crystal & symmetry & method & E$_{form}$ [eV per atom] \\
\hline
monoclinic niobium tin telluride Nb$_{2}$Sn$_{3}$Te$_{10}$ & C2/m & r2SCAN+D3(BJ) & -0.26 \\
rhombohedral strontium aluminum platinum oxide SrAl$_{2}$PtO$_{6}$ & R$\bar{3}$ & r2SCAN & -2.56 \\